Simulation summary

r2SCAN with HSE06 band edges run on ζ-niobium pentoxide, Mo_Nb center (remark: further charges may be stable) finished: transition level above valence band (0/-2) = 3.52 eV, transition level below conduction band (0/-2) = 0.55 eV
r2SCAN+U run on monoclinic iron(II) dihydrogen diphosphate (space group C2/c, No. 15), at 600 K finished: median lifetime (heat carriers) = 2.3 ps
GW (G0W0 from HSE06) run on orthorhombic SnCdCu₂Se₂S₂ (space group Fmm2, No. 42) finished: computed band gap = 1.12 eV
r2SCAN run on monoclinic gallium aluminum nitride (GaAl₇N₈) (space group Cm, No. 8) finished: powder d = 1.21 pm/V, largest d with pump and harmonic polarised alike = 2.49 pm/V, Miller ratio = 0.032 pm/V
r2SCAN+rVV10 with HSE06 band edges run on P-4m2 AlGaAs2(100) [zincblende (110)] on Fm-3m PbS(100) (remark: this method missed its lab check) finished: valence offset (film less substrate) = 0.09 eV, conduction offset (film less substrate) = 1.54 eV
r2SCAN with HSE06 band edges run on monoclinic strontium metaniobate, W_Nb center, site 4e at 0.01 0.53 0.14 finished: unpaired electrons (charge -1) = 2
r2SCAN run on tetragonal intermetallic IrCuZn₂ (space group I4/mmm, No. 139), 193Ir Mössbauer spectroscopy finished: quadrupole splitting (Ir) = 1.73 mm/s, field gradient Vzz (Ir) = 11.2 ×10²¹ V/m², field gradient's asymmetry (Ir) = 0.00
r2SCAN run on Pt2PdIn (space group P4/mmm) finished: field gradient Vzz (Pt) = -9.97 ×10²¹ V/m², field gradient's asymmetry (Pt) = 0.06
r2SCAN run on hexagonal zirconium gold zinc carbide (Zr₄AuZnC₂) (space group P-6m2, No. 187) finished: field gradient Vzz (Au) = -24.6 ×10²¹ V/m², field gradient's asymmetry (Au) = 0.00, quadrupole coupling size (Au) = 325 MHz, highest NQR line (Au) = 162 MHz
r2SCAN run on tetragonal intermetallic BaSr₂LaIr (space group P4/mmm, No. 123) finished: field gradient Vzz (Ba) = 0.39 ×10²¹ V/m², field gradient's asymmetry (Ba) = 0.00, quadrupole coupling size (Ba) = 2.24 MHz, highest NQR line (Ba) = 1.12 MHz, field gradient's asymmetry (Sr) = 0.18
r2SCAN run on tantalum/Ga₂AsSb(001) finished: interface energy = 0.28 J/m²
r2SCAN+SOC run on orthorhombic calcium bismuth oxide (CaBi₂O₅) (space group Cmcm, No. 63) (remark: The undoped crystal's own electrons and holes change the coefficient by 10 μV/K or more up to 10²¹ per cm³ at 300 K, up to 10²¹ at 600 K and up to 10²¹ at 900 K, and the second set's often at heavier doping and lower temperature too. Those values, of which some even have their sign reversed, hang on the overlap, and on giving electrons and holes the same relaxation time. r2SCAN can close a real gap. HSE06 gives these bands no gap) finished: undoped Seebeck coefficient (c, 300 K) = -5 μV/K